Computed values

Compound, Symmetry, Theory, Result
CsScSe2, R3m, PET-OMat-S (machine-learned potential), shear modulus (VRH average) 21.20 GPa; Hill Young's modulus E_H 53.49 GPa; elastic constant C11 63.46 GPa; elastic constant C12 23.23 GPa; elastic constant C13 20.32 GPa; elastic constant C33 83.01 GPa
Ga2CoRu, P4/mmm, PET-OMat-S (machine-learned potential), shear modulus (VRH average) 85.36 GPa; Hill Young's modulus E_H 221.5 GPa; elastic constant C11 295.9 GPa; elastic constant C12 110.9 GPa; elastic constant C13 137.9 GPa; elastic constant C33 275.9 GPa
BiHfZn, P4/nmm, PET-OMat-S (machine-learned potential), shear modulus (VRH average) 22.63 GPa; Hill Young's modulus E_H 60.94 GPa; elastic constant C11 83.34 GPa; elastic constant C12 62.57 GPa; elastic constant C13 50.82 GPa; elastic constant C33 99.74 GPa
In4SiGe3P4, Cm, DFT (PBEsol), shear modulus (VRH average) 37.00 GPa; Hill Young's modulus E_H 93.64 GPa; polycrystalline Poisson's ratio ν (Hill average) 0.265; estimated Vickers hardness (empirical correlation) 5.587 GPa; longitudinal acoustic velocity (polycrystalline average) 4.954 km/s
CoCu2In2, P3m1, PET-OMat-S (machine-learned potential), shear modulus (VRH average) 29.29 GPa; Hill Young's modulus E_H 79.61 GPa; elastic constant C11 132.3 GPa; elastic constant C12 88.28 GPa; elastic constant C13 60.84 GPa; elastic constant C33 163.6 GPa
ZrSnI4Cl2, P-1, PET-OMAD-S (machine-learned potential), shear modulus (VRH average) 8.15 GPa; Hill Young's modulus E_H 20.32 GPa; ω_max(Γ) of the simulation cell 263.0 1/cm; mixing energy relative to SnZrCl6 and SnZrI6 in the R-3 structure 15.00 meV/atom; polycrystalline Poisson's ratio ν (Hill average) 0.247; longitudinal acoustic velocity (polycrystalline average) 2.296 km/s
Hg5ZnSe4Te2, P3m1, PBEsol+D3, shear modulus (VRH average) 14.06 GPa; Hill Young's modulus E_H 39.35 GPa; elastic constant C33 89.45 GPa; elastic constant C44 11.70 GPa; polycrystalline transverse sound velocity 1.325 km/s; θ_D^el 146.5 K
Rh2CoTa, P4/mmm, MACE-MPA-0 (machine-learned potential), shear modulus (VRH average) 136.5 GPa; Hill Young's modulus E_H 350.4 GPa; elastic constant C11 397.0 GPa; elastic constant C12 189.1 GPa; elastic constant C13 209.1 GPa; elastic constant C33 428.0 GPa
PtRhLaCa, Amm2, r2SCAN meta-GGA, shear modulus (VRH average) 26.61 GPa; Hill Young's modulus E_H 71.44 GPa; polycrystalline Poisson's ratio ν (Hill average) 0.342; longitudinal acoustic velocity (polycrystalline average) 3.612 km/s; polycrystalline transverse sound velocity 1.768 km/s; θ_D^el 207.1 K
Ga4Pb3MgO10, P1, DFT (PBEsol), shear modulus (VRH average) 30.66 GPa; Hill Young's modulus E_H 78.54 GPa; polycrystalline Poisson's ratio ν (Hill average) 0.281; longitudinal acoustic velocity (polycrystalline average) 3.831 km/s; polycrystalline transverse sound velocity 2.115 km/s
RuMoTaHf, P4mm, SevenNet-l3i5 (machine-learned potential), shear modulus (VRH average) 31.53 GPa; Hill Young's modulus E_H 89.37 GPa; elastic constant C11 253.4 GPa; elastic constant C12 177.4 GPa; elastic constant C13 154.4 GPa; elastic constant C33 184.3 GPa
HgNa2Br4, Cmmm, DFT (PBEsol), shear modulus (VRH average) 7.85 GPa; Hill Young's modulus E_H 19.92 GPa; polycrystalline Poisson's ratio ν (Hill average) 0.269; longitudinal acoustic velocity (polycrystalline average) 2.328 km/s; polycrystalline transverse sound velocity 1.308 km/s; θ_D^el 140.6 K